Crystal & Symmetry & Case & Theory & Remark & Result \\
\hline
wurtzite InN & P63mc & interstitial Ta & r²SCAN with HSE06 band edges + a hydrogenic model with r²SCAN's band mass & an unsure finite-size correction; a lower state may be missing; spin-orbit coupling matters here, and is left out; less sure for a partly filled d or f shell; this method missed its lab check & transition level above valence band (+2/+1) 0.66 eV; transition level below conduction band (+2/+1) 0.02 eV; transition level above valence band (+1/0) 0.67 eV; transition level below conduction band (+1/0) 0.01 eV \\
H abstraction from adsorbed BH$_{2}$OC(CH$_{3}$)(CHC(CH$_{3}$)(O)), giving BHOC(CH$_{3}$)(CHC(CH$_{3}$)(O))* + H*, on Ru(10$\bar{1}$1) & - & - & optB88-vdW//rev-vdW-DF2 & the same calculation in rev-vdW-DF2 missed its lab check; further bonds break past the saddle & activation barrier from the adsorbed reactant 0.01 eV; energy of the transition state relative to the gas-phase reactant -2.74 eV \\
diamond cubic silicon & - & complex of the vacancy and substitutional aluminum (VSi–AlSi), M$_{tot}$ = 0 μ_B at q = +1, M$_{tot}$ = 1 μ_B at q = 0 & DFT (r2SCAN) & such values missed their lab check & emission width at 0 K (electron capture at charge +1) 0.05 eV \\
Rh(211) slab with adsorbed atomic Al & - & - & RPBE//rev-vdW-DF2 & the same calculation in rev-vdW-DF2 missed its lab check & formation energy (against Al(s)) -1.81 eV \\
rutile GeO2 & P42/mnm & Al on Ge's site, charge 0, spin 1/2, about Cs symmetry, nucleus: Al with 6 O at 1.83 to 1.97 Å, part of the defect, 1.97 Å from the atom with the most spin & hybrid DFT (HSE06) & the isotropic part lacks core polarization & principal ²⁷Al hyperfine value (smallest in size) -12.3 MHz; principal ²⁷Al hyperfine value (middle in size) -15.1 MHz; principal ²⁷Al hyperfine value (largest in size) -15.2 MHz \\
α-cristobalite SiO2(101) with 4.9 single silanols per nm² & - & reaction O-SiH2I* + H → O-SiH2* + HI (ligand's removal by a hydrogen atom; following O-H* + SiH2I2 → O-SiH2I* + HI; the grafted Si is bonded to one O of the surface), 1.63 nm² cell & HSE06-D3(BJ)//r²SCAN+rVV10 & not checked against measurements; no saddle was found & activation barrier (from the adsorbed state) 0.43 eV; overall barrier (largest rise from any state to a later one, desorption included) 0.46 eV \\
CsTe$_{2}$O$_{6}$ & Fd$\bar{3}$m & geometry optimized at the r²SCAN level & DFT (PBEsol) & - & product ρλ of resistivity and mean free path (constant mean free path) 144 ×10⁻¹⁶ Ω m² \\
bare (100) face of TiN & - & reaction BuCHCH2 → C6H11* + H* (by C-H scission, on the surface's metal atoms; BuCHCH2 = 1-hexene), 1.16 nm² of surface per supercell & optB88-vdW//r²SCAN+rVV10 & r2SCAN+rVV10 missed its lab check on barriers; crowded by its periodic images & activation barrier (from the adsorbed state) 1.38 eV \\
tetragonal-phase (P4mm) BaTiO$_{3}$(001) with RuO$_{2}$-terminated SrRuO$_{3}$(001) top and bottom contacts shorted together & - & 17 cation planes thick, ending in BaO, cubic perovskite SrRuO3 strained to fit the film, abrupt single-domain model, with Pb in place of all the outermost cations at its top interface, at the bottom electrode & PBEsol on r²SCAN+rVV10 geometries & the same calculation in r2SCAN+rVV10 missed its lab check; sensitive to spin; a band edge may be pinned at the Fermi level; a band edge is near the Fermi level in r2SCAN+rVV10, so carriers may spill into the film; includes any change in the interface's bonding & change in the electron barrier on polarization switching (pointing away from the electrode minus toward it) 0.75 eV \\
amorphous Si3N4 with 4.3 NH2 and 4.3 NH per nm² & - & trichloro(cyclopentadienyl)hafnium adsorbed on a full inhibitor layer of acetic acid (bound by AcOH + NH2* → C2H3O2* + NH3; 4.3 per nm²), 1.16 nm² cell & optB88-vdW//r²SCAN+rVV10 & not checked against measurements; one patch of a glass that a learned potential made; the slab has a lower form & molecular adsorption energy (negative if bound) -1.05 eV \\
an extra Al atom in amorphous Y2Si2O7 & - & charge +1, mean over cells & r²SCAN+rVV10 on r²SCAN geometries & not checked against measurements; a learned potential made the glass; a lower path may be missing; charge or spin leaves the guest in some cells; an electronic state is unsure & barrier to migrate 10 Å from its lowest site 4.26 eV \\
non-crystalline InGaZnO$_{4}$ & - & O atom (bonded to 2 In and 2 Ga; 3.56 Å from the defect) at an O vacancy (charge +2; the missing O was bonded to 1 In, 1 Ga and 1 Zn; nearest metals In at 2.1 Å, Zn at 2.2 Å, Ga at 2.4 Å, Zn at 2.9 Å and Zn at 3.0 Å) & HSE06 on r²SCAN geometries & such values missed their lab check; a learned potential made the glass & quadrupole coupling C_Q of ¹⁷O -3.49 MHz \\
ZrO$_{2}$ with the monoclinic P21/c structure, Ca acceptors on 6.25% of the cation sublattice, O-site vacancies (3.12%) providing charge compensation & - & cell and ions relaxed to zero stress, single Zr$_{30}$Ca$_{2}$O$_{62}$ SQS cell & DFT (r2SCAN) & - & mean static permittivity (at fixed strain) 19.7; lowest principal static permittivity (at fixed strain) 16.9; middle principal static permittivity (at fixed strain) 20.6; highest principal static permittivity (at fixed strain) 21.8 \\
amorphous HfO$_{2}$ with 6.7×10¹⁴ OH/cm² & - & full inhibitor layer of hexafluoroacetylacetone (enol) (bound by Hhfac + OH* → C5HO2F6* + H2O), 1.19 nm² periodic slab, molecular surface concentration 2.5 nm⁻² & optB88-vdW//r²SCAN+rVV10 & r2SCAN+rVV10 missed its lab check on layers' densities and losses; one patch of a glass that a learned potential made & mean reaction energy per molecule -0.93 eV; reaction energy of putting back the most weakly held molecule -0.93 eV \\
the gas-phase dissociative electron attachment e⁻ + BCl3(NCMe) → BCl2(NCMe)⁻ + Cl & - & NCMe: acetonitrile & CCSD(T)//ωB97X-D3(BJ) & not checked against measurements & thermochemical threshold energy at 0 K 2.12 eV \\
PtAl & P2$_{1}$3 & self-supporting film (orientation (100), thickness 0.98 nm), slab of 8 atomic layers ending in Al/Pt on each side, both truncated 0.92 Å above the next Al/Pt plane, 300 K, current flow along the in-plane <100> axis of lower conductance & DFT (r2SCAN) & not checked against measurements & ballistic conductance per width 5.07 G₀/nm; ballistic conductance per cross-sectional area 0.402 ×10¹⁵ S/m²; ratio to the bulk's ballistic conductance per area 1.99; ratio to the bulk's conductivity (at the same constant relaxation time) 1.74 \\